- Rb3CuC4 (space group R-3m): DD-r2SCANH with spin-orbit coupling excess of the smallest direct bandgap over the fundamental bandgap at the DD-r2SCANH level 0.08 eV
- Li4Mg3O5 (space group R-3m): DD-r2SCANH excess of the smallest direct bandgap over the fundamental bandgap at the DD-r2SCANH level 0.00 eV
- CaGeF6 (space group #148): DD-r2SCANH with spin-orbit coupling excess of the smallest direct bandgap over the fundamental bandgap at the DD-r2SCANH level 0.03 eV
- HfNCl (space group R-3m): DD-r2SCANH with spin-orbit coupling excess of the smallest direct bandgap over the fundamental bandgap at the DD-r2SCANH level 0.46 eV
- cesium platinum oxide CsPt2O3 (space group #166): DD-r2SCANH with spin-orbit coupling excess of the smallest direct bandgap over the fundamental bandgap at the DD-r2SCANH level 0.55 eV
- Na3LuO3 (space group P63/mmc): DD-r2SCANH with spin-orbit coupling excess of the smallest direct bandgap over the fundamental bandgap at the DD-r2SCANH level 0.00 eV
- lithium silver titanium oxide LiAg3Ti2O6 (space group #12): DD-r2SCANH with spin-orbit coupling excess of the smallest direct bandgap over the fundamental bandgap at the DD-r2SCANH level 0.06 eV
- Sr2As2O2Se3 (space group #5): DD-r2SCANH with spin-orbit coupling excess of the smallest direct bandgap over the fundamental bandgap at the DD-r2SCANH level 0.68 eV
- NaLi2BeAlS4 (space group #4): DD-r2SCANH excess of the smallest direct bandgap over the fundamental bandgap at the DD-r2SCANH level 0.20 eV
- calcium chloride Ca2Cl3 (space group #186): DD-r2SCANH excess of the smallest direct bandgap over the fundamental bandgap at the DD-r2SCANH level 0.06 eV
- strontium nickel hydride Sr2NiH4 (space group #12): DD-r2SCANH with spin-orbit coupling excess of the smallest direct bandgap over the fundamental bandgap at the DD-r2SCANH level 0.08 eV
- Y2Th2O7 (space group R-3m): DD-r2SCANH with spin-orbit coupling excess of the smallest direct bandgap over the fundamental bandgap at the DD-r2SCANH level 0.24 eV
- intermetallic CsCaBi (space group #129): DD-r2SCANH with spin-orbit coupling excess of the smallest direct bandgap over the fundamental bandgap at the DD-r2SCANH level 0.11 eV
- B2AsP (space group #122): DD-r2SCANH with spin-orbit coupling excess of the smallest direct bandgap over the fundamental bandgap at the DD-r2SCANH level 0.21 eV
- LiBeAs (space group P4/nmm): DD-r2SCANH with spin-orbit coupling excess of the smallest direct bandgap over the fundamental bandgap at the DD-r2SCANH level 0.34 eV
- lithium technetium oxide Li5TcO6 (space group #12): DD-r2SCANH with spin-orbit coupling excess of the smallest direct bandgap over the fundamental bandgap at the DD-r2SCANH level 0.12 eV